First-principles data

HSE06 predicts that Zn2In3VO9 (Cmcm) has a frequency of the strongest Raman line in HSE06 of 842 cm⁻¹, a scattering efficiency of the strongest Raman line above 50 cm⁻¹ in HSE06 of 422.9 10⁻⁹ per cm and steradian, a scattering efficiency of all the Raman lines above 50 cm⁻¹, longitudinal ones aside, in HSE06 of 839.9 10⁻⁹ per cm and steradian, a share of the strongest Raman line in the spectrum's area, in HSE06 of 50 % and a highest vibration at Γ, without the longitudinal shift, in HSE06 of 842 cm⁻¹. HSE06 predicts that tetragonal TaAl5La4Sr4Si2O24 (P-42m) has a frequency of the strongest Raman line in HSE06 of 917 cm⁻¹, a scattering efficiency of the strongest Raman line above 50 cm⁻¹ in HSE06 of 49.4 10⁻⁹ per cm and steradian, a scattering efficiency of all the Raman lines above 50 cm⁻¹, longitudinal ones aside, in HSE06 of 143.3 10⁻⁹ per cm and steradian, a share of the strongest Raman line in the spectrum's area, in HSE06 of 34 % and a highest vibration at Γ, without the longitudinal shift, in HSE06 of 917 cm⁻¹.